Simulation summary

* rhombohedral CaCrO₁₂P₃Ti [R3c, #161]: r2SCAN+U electric field gradient V_zz at Ca -5.32 ×10²¹ V/m², quadrupole asymmetry parameter for calcium 0.00, Ca NQCC (absolute value) 5.25 MHz, position of the highest-frequency peak in the calcium NQR spectrum 1.13 MHz, electric field gradient V_zz at Cr 0.48 ×10²¹ V/m², quadrupole asymmetry parameter for chromium 0.00
* orthorhombic Ca₂La₅Si₂ [Cmce, #64]: DFT-r2SCAN electric field gradient V_zz at Ca -0.94 ×10²¹ V/m², quadrupole asymmetry parameter for calcium 0.71, Ca NQCC (absolute value) 0.925 MHz, position of the highest-frequency peak in the calcium NQR spectrum 0.188 MHz, electric field gradient V_zz at Si 2.07 ×10²¹ V/m², quadrupole asymmetry parameter for silicon 0.55
* monoclinic Cu₃Ni₂Y₂ [C2/m, #12]: DFT-r2SCAN electric field gradient V_zz at Y 5.54 ×10²¹ V/m², quadrupole asymmetry parameter for yttrium 0.40, electric field gradient V_zz at Ni -2.96 ×10²¹ V/m², quadrupole asymmetry parameter for nickel 0.64, Ni NQCC (absolute value) 11.6 MHz, position of the highest-frequency peak in the nickel NQR spectrum 6.17 MHz
* CHN5O3 [Cc]: r2SCAN+rVV10 electric field gradient V_zz at C 1.06 ×10²¹ V/m², quadrupole asymmetry parameter for carbon 0.25, electric field gradient V_zz at H 2.12 ×10²¹ V/m², quadrupole asymmetry parameter for hydrogen 0.33, H NQCC (absolute value) 0.146 MHz, position of the highest-frequency peak in the hydrogen NQR spectrum 0.122 MHz